First-principles data

compound & symmetry & method & result \\
\hline
Hf2ZrPt9 & #123 & r2SCAN meta-GGA & interband ε_2 at 3 eV 31; interband ε_2 at 5 eV 9.9 \\
Mg5Au4Ge & #123 & r2SCAN meta-GGA & interband ε_2 at 0.5 eV 68; interband ε_2 at 0.75 eV 59; interband ε_2 at 1 eV 31; interband ε_2 at 1.25 eV 30; interband ε_2 at 1.5 eV 25; interband ε_2 at 2 eV 9.7 \\
Ni2Cu8Au & #12 & r2SCAN meta-GGA & interband ε_2 at 3 eV 8.7; interband ε_2 at 5 eV 6.9 \\
Sc2ZrZn3 & #123 & r2SCAN meta-GGA & interband ε_2 at 0.5 eV 38; interband ε_2 at 0.75 eV 19; interband ε_2 at 1 eV 16; interband ε_2 at 1.25 eV 21; interband ε_2 at 1.5 eV 24; interband ε_2 at 2 eV 20 \\
Ac2Ag2In & Cmmm & r2SCAN meta-GGA & interband ε_2 at 0.5 eV 81; interband ε_2 at 0.75 eV 62; interband ε_2 at 1 eV 37; interband ε_2 at 1.25 eV 20; interband ε_2 at 1.5 eV 17; interband ε_2 at 2 eV 16 \\
CuPtAsS2 & #36 & r2SCAN meta-GGA & interband ε_2 at 0.5 eV 0.31; interband ε_2 at 0.75 eV 6.5; interband ε_2 at 1 eV 15; interband ε_2 at 1.25 eV 17; interband ε_2 at 1.5 eV 16; interband ε_2 at 2 eV 15 \\
Cu4Zn5Al & #12 & r2SCAN meta-GGA & interband ε_2 at 0.5 eV 102; interband ε_2 at 0.75 eV 68; interband ε_2 at 1 eV 39; interband ε_2 at 1.25 eV 29; interband ε_2 at 1.5 eV 24; interband ε_2 at 2 eV 14 \\
HfTiMoNi & F-43m & r2SCAN meta-GGA & interband ε_2 at 3 eV 26; interband ε_2 at 5 eV 9.7 \\
Cu3PO4 & P-43m & r2SCAN meta-GGA & interband ε_2 at 0.5 eV 0.17; interband ε_2 at 0.75 eV 1.2; interband ε_2 at 1 eV 1.2; interband ε_2 at 1.25 eV 1.1; interband ε_2 at 1.5 eV 1.1; interband ε_2 at 2 eV 1.1 \\
La2YScBi4 & #10 & r²SCAN+rVV10 & interband ε_2 at 0.5 eV 2.3; interband ε_2 at 0.75 eV 5.0; interband ε_2 at 1 eV 16; interband ε_2 at 1.25 eV 16; interband ε_2 at 1.5 eV 14; interband ε_2 at 2 eV 13 \\
Th5Pb3 & P63/mcm & r2SCAN meta-GGA & interband ε_2 at 3 eV 13; interband ε_2 at 5 eV 9.0 \\
WMo3 & Immm & r2SCAN meta-GGA & interband ε_2 at 3 eV 24; interband ε_2 at 5 eV 27 \\